DFT results

Crystal	Symmetry	Method	Result
Ge1 Mg2 S4	I-42m	r2SCAN	principal component of the electric field gradient at the magnesium site 0.83 ×10²¹ V/m²; magnesium electric field gradient (EFG) asymmetry parameter 0.00; Mg NQCC (absolute value) 3.99 MHz; highest-frequency Mg NQR line 1.20 MHz; principal component of the electric field gradient at the germanium site 1.44 ×10²¹ V/m²; germanium electric field gradient (EFG) asymmetry parameter 0.00
C16H20Cl2FeMnN6O2	P-1	r2SCAN+rVV10	principal component of the electric field gradient at the manganese site -2.11 ×10²¹ V/m²; manganese electric field gradient (EFG) asymmetry parameter 0.28; Mn NQCC (absolute value) 16.8 MHz; highest-frequency Mn NQR line 4.97 MHz; principal component of the electric field gradient at the iron site 12.5 ×10²¹ V/m²; iron electric field gradient (EFG) asymmetry parameter 0.05
MnCr2S4 (manganese thiochromite)	C2/m	r2SCAN	principal component of the electric field gradient at the manganese site -2.04 ×10²¹ V/m²; manganese electric field gradient (EFG) asymmetry parameter 0.47; Mn NQCC (absolute value) 16.3 MHz; highest-frequency Mn NQR line 4.69 MHz; principal component of the electric field gradient at the chromium site -0.77 ×10²¹ V/m²; chromium electric field gradient (EFG) asymmetry parameter 0.17
Al1 Cu2 La2	Immm	r2SCAN	principal component of the electric field gradient at the lanthanum site 6.85 ×10²¹ V/m²; lanthanum electric field gradient (EFG) asymmetry parameter 0.11; La NQCC (absolute value) 34.1 MHz; highest-frequency La NQR line 7.30 MHz; principal component of the electric field gradient at the copper site 4.67 ×10²¹ V/m²; copper electric field gradient (EFG) asymmetry parameter 0.08